Crystal	Space group	System	Method	Calculated band gap [eV]
YSc2Al2N5	C2/m	-	LDA	0.65
La3Ir2PtSn3	P-62m	(10-10) surface, 13.0 Å film	PBEsol	0.00